compound	symmetry	case	theory	result
Au6AgIn2Sb	Cm	point defect Sn_In (10-fold site), 1 of 6 replaced	r²SCAN	lattice constant a 13.90 Å; lattice constant b 4.664 Å; lattice constant c 7.856 Å; mean distance from the doped site to its 10 nearest neighbours 3.059 Å; change in volume per atom 0.346 %
Hg3Zn3S4Se2	Cm	-	PBEsol+U	computed widest gap near the Fermi level 0.229 eV; computed gap between filled and empty levels 0.229 eV
Al2NP	Cm	point defect Ge_P (site 1 of 2), 1 of 8 replaced	MS1	computed gap between filled and empty levels 0.000 eV
CrNi5	P-62m	point defect Al_Ni (next to 3 Cr and 9 Ni), 1 of 30 replaced	r²SCAN	substitution energy -1.24 eV